{"formula": "clean Mo(110)", "case": "band of the bend of NH bonded to C and two Mo (mixed with the bend of CH bonded to two C and two Mo; the highest in wavenumber of 3 such; one mode per cell) at the reacting site after the step aniline → NHPh* + H* (aniline dissociates at a bond to H), cell area 1.1 nm²", "xc": "rev-vdW-DF2", "remark": "such values missed their lab check in r2SCAN+rVV10; the product may have lower forms", "harmonic frequency [1/cm]": 1130}
{"formula": "free-standing TiO₂(110) thin film (rutile, P42/mnm, 6 cation layers)", "case": "2×1, no adsorbates, 1 Al_Ti + 1 F_O / 38 Å², dopants in the outermost cation layer", "xc": "LDA on r2SCAN+rVV10 geometries", "remark": "not checked against measurements", "solution energy (taking up corundum and HF and giving off rutile TiO2 and H2O) [eV per Al]": -0.528, "change in vacuum-level offset upon doping (face nearer the dopants minus far face) [eV]": -0.07}
{"formula": "the fourth intermediate in the aqueous cleavage of the Si-H bond of SiH2(NH2)-H (a cluster model of hydrogen-rich nitride or polysilazane) by F⁻", "case": "3 further explicit waters, etchant at 1 mol/L, associative path; at this point: with the bond broken and a new group on the center", "xc": "B3LYP-D4/C-PCM", "length of the Si–H bond to the leaving group [Å]": 3.739}
{"formula": "gas-phase protolysis Ru(MeCp)2 + HI → Ru(MeCp)I + MeCpH", "case": "MeCpH: 1-methylcyclopentadiene", "xc": "PBE0-D3(BJ)//ωB97X-D3(BJ)", "remark": "the same calculation in ωB97M-V missed its lab check on activation energies; the saddle lies below the separated products", "298 K activation enthalpy for the singlet channel measured from the separated-reactant asymptote [kJ/mol]": 92.8}